1. Li3Ag(110) (Fm-3m, #225), 4.5 Å thick film: GGA-PBEsol E_vac − EF 3.15 eV